Computed values

optB88-vdW gives a neutral vacancy on the Ge sublattice (next to 6 Zr) in HfZrCGe (space group No. 187) (32-atom cell, from the pure elements) (remark: doubtful: it includes the strain energy of another functional's geometry) a defect formation energy of 2.21 eV. r²SCAN predicts that the ScRhSi3 (100) surface (space group No. 65) (5.9 Å film) has a nearest-neighbor distance averaged over all atoms of 2.422 Å, a separation of the film's two opposite outermost atomic planes of 4.081 Å and a min. internuclear distance of 2.274 Å. r²SCAN predicts that a Re dopant on a Ta site (site 2 of 2) in SrTa2V2O11 (space group No. 8) (1 in 4) (remark: doubtful) has a maximum local spin moment of 0.887 μB. PBEsol gives Co7Pt6 (space group No. 166) a near-Fermi-level density of states (DOS, window half-width ≈ 0.4 eV) of 1.202 states/eV per atom, a degree of spin polarisation around EF of -71.92 %, a G_VRH of 69.82 GPa, a VRH Young's modulus of 191.8 GPa, an elastic constant C11 of 361.8 GPa and an elastic constant C12 of 215.0 GPa. PBEsol+SOC predicts that a Sc dopant on a W site in WMoS2Se2 (space group No. 31) (1 in 4) (remark: doubtful) has a total spin moment ms of the cell of 0.014 μB and a maximum local spin moment of 0.002 μB. LDA predicts that B2 uranium monoarsenide has a near-Fermi-level density of states (DOS, window half-width ≈ 0.4 eV) of 2.534 states/eV per atom, a degree of spin polarisation around EF of 67.04 % and a maximum local spin moment of 1.947 μB. In experiments on UAs (phase not stated), the ordered moment is 1.93 μB (for U, 78 K, neutron diffraction). PET-MAD-S 1.6 (machine-learned potential) predicts that the ordered Ba0.75Sr0.25 (100) surface (space group No. 12) (9.2 Å film) has a surface energy σ of 0.31 J/m2. HSE06 predicts that BaSr2Zn3O6 (space group No. 5) has a calculated energy gap of 3.82 eV. r2SCAN+rVV10 predicts that the Y3Te2S2 (001) surface (space group No. 12) (14.4 Å film) has a work function of 4.14 eV. PBEsol gives the HfTiSi (101) surface (space group No. 129) (9.9 Å film) a near-Fermi-level density of states (DOS, window half-width ≈ 0.2 eV) of 1.195 states/eV per atom. r²SCAN gives Cs2TiSb2 (space group No. 72) a lattice parameter a of 8.193 Å, a b lattice parameter of 15.52 Å and a unit-cell parameter c of 7.100 Å. r²SCAN gives the Pb2SnSTe2 (11-20) surface (space group No. 164) (4.4 Å film) an E_vac − E_CBM of 3.31 eV. PET-MAD-S 1.6 (machine-learned potential) gives the RhIn2 (311) surface (space group No. 225) (11.4 Å film) a surface energy σ of 1.24 J/m2. PBEsol gives Co4Hf2SiGe3 (space group No. 38) (remark: doubtful: it relaxed to a cell whose proportions differ from the given one's by over 8%) a formation energy per atom of -0.57 eV per atom. r2SCAN+SOC gives a Bi dopant on a Si site in nickel monosilicide (NiSi) (space group No. 59) (1 in 16) a near-Fermi-level density of states (DOS, window half-width ≈ 0.4 eV) of 0.337 states/eV per atom. AM05 gives a Te dopant on an I site (site 1 of 2) in CsRb2YI6 (space group No. 146) (1 in 18) (remark: doubtful: it includes the strain energy of another functional's geometry) a substitution energy E_sub of 2.25 eV. r²SCAN gives neutral Zn on the Cu site in CuZn2GaSe4 (space group No. 160) (32-atom cell) a near-Fermi-level density of states (DOS, window half-width ≈ 0.4 eV) of 0.201 states/eV per atom. r2SCAN+rVV10 gives an As dopant on a Se site (site 1 of 2) in Mo2VSe2Te4 (space group No. 156) (1 in 8) a lattice parameter a of 3.516 Å, a unit-cell parameter c of 20.90 Å, an average bond length at the dopant site (3 nearest neighbors) of 2.472 Å and an atomic volume change ΔΩ/Ω0 of 0.676 %. r²SCAN gives Ca2Pt3InAl4 (space group P-4m2) a near-Fermi-level density of states (DOS, window half-width ≈ 0.4 eV) of 0.439 states/eV per atom. rev-vdW-DF2 predicts that a (10-10) film of Ti4Nb3Pt2 (about 8 Å thick (on the ordered crystal's own axes), with Pd for the outermost Pt) has a work function of 3.93 eV. rMS-RPBEl predicts that Y3ScAg2 (space group No. 123) has a near-Fermi-level density of states (DOS, window half-width ≈ 0.2 eV) of 1.002 states/eV per atom. r²SCAN predicts that a Sb dopant on a Sn site (site 3 of 6) in Sn6GeSi5 (space group No. 6) (1 in 12) has a substitution energy E_sub of 0.37 eV. HSE06 gives TaW5Mo (space group Fmm2) a calculated energy gap of 0.00 eV. AM05 gives ScCu5 (space group No. 216) a near-Fermi-level density of states (DOS, window half-width ≈ 0.4 eV) of 0.516 states/eV per atom. BEEF-vdW gives Hf2NbMn3 (space group No. 123) a calculated energy gap of 0.00 eV. AM05 gives CaZrV2O8 (space group No. 119) a calculated energy gap of 2.48 eV. r2SCAN-L gives InAl3GaBP6 (space group No. 8) (remark: doubtful: it includes the strain energy of another functional's geometry) a formation energy per atom of -0.42 eV per atom. vdW-DF3-opt2 gives a Cd dopant on an Al site in Ag4Cu3Al (space group No. 156) (1 in 4) (remark: doubtful: it includes the strain energy of another functional's geometry) a substitution energy E_sub of 0.44 eV. r²SCAN gives a neutral vacancy on the Ru sublattice in TiRu2Al (space group No. 123) (32-atom cell, from the pure elements) a defect formation energy of 2.52 eV. HSE06 predicts that a (001)-oriented slab of CuBiO3 (about 13 Å thick (on the ordered crystal's own axes), with As for the outermost Bi) has a calculated energy gap of 1.59 eV. LDA predicts that TiTaNi2Si4 (space group Pmm2) has a formation energy per atom of -0.48 eV per atom. r²SCAN gives a Ge dopant on an As site in Zn3AsCl3 (space group No. 6) (1 in 4) (remark: doubtful) a total spin moment ms of the cell of 0.927 μB.